ωB97X-D3(BJ) gives the gas-phase silylation reaction GeH4 + SiHCl3 → GeH3SiCl3 + H2 a length of the newly formed Ge–Si bond in the first product of 2.35 Å, a Mayer bond order (MBO) of the newly formed Ge–Si bond in the first product of 0.97, a q_Hirshfeld(Ge) in product 1 of 0.19 e, a d(H–H) of the new bond in the second product of 0.76 Å and a Mayer bond order of the newly formed hydrogen–hydrogen bond in the second product of 1.00.

B3LYP-D4/C-PCM predicts that intermediate IM2 in the Ge-Si bond-breaking reaction of HF2⁻(aq) with the SiGe model cluster Ge(SiH3)(OH)F-SiH3 (3 further explicit waters, etchant at 1 mol/L, associative path; at this point: with the bond broken and a new group on the center) has a Ge-Si bond distance (bond to the leaving group) of 4.106 Å.

B3LYP-D4/C-PCM gives the second transition state in the aqueous oxidation of the Ge-Si bond of Ge(SiH3)2(OH)-SiH3 (a cluster model of SiGe) by H2O2 with HF (3 further explicit waters, etchant at 1 mol/L, its parts already together, multistep oxidation; at this point: Ge-Si breaks) a Ge-Si bond distance (bond to the leaving group) of 2.631 Å and a magnitude of the imaginary wavenumber of 199 cm-1.

B3LYP-D4/C-PCM gives the second transition state in the aqueous oxidation of the Ge-Si bond of Ge(SiH3)(OH)2-SiH3 (a cluster model of SiGe) by H2O2 (6 further explicit waters, etchant at 1 mol/L, multistep oxidation; at this point: H transfer) a Ge-Si bond distance (bond to the leaving group) of 2.476 Å and a magnitude of the imaginary wavenumber of 449 cm-1.

B3LYP-D4/C-PCM predicts that the first intermediate in the aqueous cleavage of the Ge-Si bond of GeH2(OH)-SiH3 (a cluster model of SiGe) by OH⁻ with N(CH3)4⁺ (3 further explicit waters, etchant at 1 mol/L, its parts already together, associative path; at this point: adduct) has a Ge-Si bond distance (bond to the leaving group) of 2.385 Å.

B3LYP-D4/C-PCM predicts that TS2 for Ge–Si cleavage in Ge(OH)3-SiH3 (SiGe cluster model) by HF + H3O⁺ in water (3 further explicit waters, etchant at 1 mol/L, its parts already together, associative path; at this point: Ge-Si breaks and 3 H transfers) has a Ge-Si bond distance (bond to the leaving group) of 3.468 Å and a magnitude of the imaginary wavenumber of 114 cm-1.

B3LYP-D4/C-PCM predicts that intermediate IM2 in the Ge-Si bond-breaking reaction of HF2⁻(aq) with the SiGe model cluster Ge(SiH3)(OH)2-SiH3 (6 further explicit waters, etchant at 1 mol/L, associative path; at this point: with the bond broken and a new group on the center) has a Ge-Si bond distance (bond to the leaving group) of 4.408 Å, a length of the new Ge-F bond of 1.795 Å and a new bond–leaving group bond angle of 130 deg.

B3LYP-D4/C-PCM predicts that the first transition state in the aqueous oxidation of the Ge-Si bond of Ge(OH)3-SiH3 (a cluster model of SiGe) by H2O2 with HF (3 further explicit waters, etchant at 1 mol/L, its parts already together, multistep oxidation; at this point: Si-F forms and 2 H transfers) has a Ge-Si bond distance (bond to the leaving group) of 2.393 Å and a magnitude of the imaginary wavenumber of 259 cm-1.

B3LYP-D4/C-PCM gives the transition state in the aqueous cleavage of the Ge-Si bond of Ge(SiH3)2(OH)-SiH3 (a cluster model of SiGe) by water (helped by H3PO4) (3 further explicit waters, etchant at 1 mol/L, direct path with no adduct; at this point: Ge-O forms, Ge-Si breaks and 2 H transfers) a Ge-Si bond distance (bond to the leaving group) of 3.545 Å, a magnitude of the imaginary wavenumber of 506 cm-1, a Ge···O distance for the bond being formed of 1.884 Å and an attack angle relative to the bond to the leaving group of 157 deg.

B3LYP-D4/C-PCM predicts that the H3O⁺ acid-hydrolysis intermediate of Ge(SiH3)3-SiH3 (SiGe cluster) on the path to aqueous Ge-Si bond cleavage (3 further explicit waters, etchant at 1 mol/L, dissociative path; at this point: with the bond broken and nothing in its place) has a Ge-Si bond distance (bond to the leaving group) of 3.111 Å.